Computed values

At the LDA level, the neutral Se vacancy (VSe) in Sc4AuSeS2 (No. 10) (vs. pure elements, 32 atoms/cell) (remark: doubtful: it includes the strain energy of another functional's geometry) shows a formation energy E_f of 4.32 eV.

At the r2SCAN level, Hf substituting for Sr in SrAl4O7 (C2/c) (1 in 4) (remark: doubtful: the result may have an error that comes from the set-up or the analysis) shows an avg. dopant–NN distance (7 neighbors) of 2.365 Å.